| Crystal | System | Method | Remark | Thermochemical threshold energy at 0 K [eV] |
|---|---|---|---|---|
| gas-phase dissociative electron attachment e⁻ + Hf(NHtBu)(OMe)3 → Hf(NHtBu)(OMe)2⁻ + OCH3 | - | PBE0-D3(BJ)//ωB97X-D3(BJ) | not checked against measurements | 4.69 |
| gas-phase dissociative ionization e⁻ + ScH(NMe2)2 → ScH(NMe2) + NMe2⁺ (rearranged) + 2 e⁻ | - | B2GP-PLYP-D3(BJ)//ωB97X-D3(BJ) | not checked against measurements | 9.66 |
| gas-phase dissociative ionization e⁻ + Sc(NEtMe)2(OH) → Sc(NEtMe)2 + OH⁺ + 2 e⁻ | - | r2SCAN-D4//ωB97X-D3(BJ) | not checked against measurements | 18.39 |
| gas-phase dissociative ionization e⁻ + Co(vtms)(CO)(NO) → Co(CO)(NO) + SiMe3(vinyl)⁺ + 2 e⁻ | vtms: vinyltrimethylsilane | ωB97M-V//ωB97X-D3(BJ) | not checked against measurements; spin-contaminated | 10.54 |
| gas-phase dissociative electron attachment e⁻ + Te(NH2)(NHtBu) → Te(NHtBu) + NH2⁻ | - | ωB97M-V//ωB97X-D3(BJ) | not checked against measurements | 1.57 |
| gas-phase dissociative ionization e⁻ + V(tBu)Cl3 → V(tBu)Cl2⁺ + Cl + 2 e⁻ | - | r2SCAN-D4//ωB97X-D3(BJ) | not checked against measurements | 11.30 |
| gas-phase dissociative electron attachment e⁻ + LaCl2(NHtBu) → LaCl(NHtBu) + Cl⁻ | - | CCSD(T)//ωB97X-D3(BJ) | not checked against measurements | 1.76 |
| gas-phase dissociative ionization e⁻ + YCl3(NHMe2) → YCl3 + HNMe2⁺ + 2 e⁻ | - | CCSD(T)//ωB97X-D3(BJ) | not checked against measurements | 10.05 |
| gas-phase ion-pair formation e⁻ + BMe2(SiMe3) → BMe2⁺ + SiMe3⁻ + e⁻ | - | CCSD(T)//ωB97X-D3(BJ) | not checked against measurements | 8.81 |
| gas-phase ion-pair formation e⁻ + InH2(NMe2) → InH2⁻ + NMe2⁺ (rearranged) + e⁻ | - | ωB97M-V//ωB97X-D3(BJ) | not checked against measurements | 7.09 |
| reaction Mo(CO)₃(NH₃)(g) + e⁻ → Mo(CO)₂(NH₃)⁺(g) + CO(g) + 2e⁻ | - | CCSD(T)//ωB97X-D3(BJ) | not checked against measurements; a large triples correction; a ground state's spin is unsure | 8.96 |
| NiPr₂⁻ formation from SbCl₂(NiPr₂) by gas-phase DEA with loss of neutral SbCl₂ | - | ωB97M-V//ωB97X-D3(BJ) | not checked against measurements | 1.66 |